{"formula": "ordered Zn0.5Cd0.5In2Se4", "sg": "C2", "xc": "DFT-PBEsol", "remark": "doubtful", "hole mass (harmonic mean over directions) [m_e]": 0.249}
{"formula": "GeSn2N4", "sg": "I-42d", "xc": "DFT (LDA)", "hole mass (harmonic mean over directions) [m_e]": 1.512}
{"formula": "Mg4Se3Te", "sg": "Cm", "xc": "DFT (LDA)", "remark": "doubtful", "hole mass (harmonic mean over directions) [m_e]": 0.680}
{"formula": "corundum-type cobalt(III) oxide", "xc": "DFT (r2SCAN)", "remark": "doubtful", "hole mass (harmonic mean over directions) [m_e]": 7.371}
{"formula": "HfTiZr2O8", "sg": "P-42m", "xc": "DFT-PBE", "remark": "doubtful", "hole mass (harmonic mean over directions) [m_e]": 2.318}
{"formula": "ordered Mg0.5Zn0.5SiO3", "sg": "C2/c", "xc": "DFT-PBE", "hole mass (harmonic mean over directions) [m_e]": 4.918}
{"formula": "Cs5RbO6", "sg": "Imm2", "xc": "DFT-PBEsol", "hole mass (harmonic mean over directions) [m_e]": 1.674, "highest zone-centre vibration of the computed cell [cm⁻¹]": 837.1, "energy of mixing from CsO and RbO in the Immm structure [meV/atom]": 3.227}
{"formula": "SbAsTa2O8", "sg": "Pnn2", "xc": "DFT (LDA)", "hole mass (harmonic mean over directions) [m_e]": 3.354}
{"formula": "Ga4AlAs5", "sg": "Cm", "xc": "DFT (r2SCAN)", "hole mass (harmonic mean over directions) [m_e]": 0.143}
{"formula": "Sn2GeSeTe2", "sg": "P21/m", "xc": "DFT-PBE", "remark": "doubtful: the gap is so narrow that the bands may be inverted", "hole mass (harmonic mean over directions) [m_e]": 0.055}
{"formula": "hexagonal lithium antimonide", "sg": "P63/mmc", "xc": "DFT (LDA)", "hole mass (harmonic mean over directions) [m_e]": 0.461, "highest zone-centre vibration of the computed cell [cm⁻¹]": 436.3}
{"formula": "NbY3O7", "sg": "Cmcm", "xc": "DFT-PBE", "hole mass (harmonic mean over directions) [m_e]": 2.053}